compound	symmetry	system	functional	remark	specific surface energy [J/m^2]
Y2HgSe4	#164	(01-12)-oriented surface	r2SCAN+rVV10	perhaps lowered by a distortion	0.50
PbCdI4	C2/m	(110) surface	r2SCAN+rVV10	-	0.26
Mg2AlTeI5	Cm	(131) surface	r2SCAN+rVV10	-	0.17
BaTh2As3	#164	(01-11)-oriented surface	DFT-r2SCAN	-	0.90
CaPtGe	#62	(210)-oriented surface	DFT-r2SCAN	-	1.02
Yb3Si5	#189	(11-21)-oriented surface	r2SCAN+rVV10	-	1.26
beta-TaON	-	(011)-oriented surface	DFT-r2SCAN	-	1.84
LiPd	#187	(10-11)-oriented surface	DFT-PBE	-	1.06
IrPtBe2	Fm-3m	(110) surface	DFT-PBE	-	2.44
CsPd2P2	#139	(001)-oriented surface, differently terminated	r2SCAN+rVV10	-	0.67
RaAl2Ge2	#139	(001)-oriented surface	DFT-r2SCAN	-	0.53
YOBr	#129	(001)-oriented surface	r2SCAN+D4	-	0.11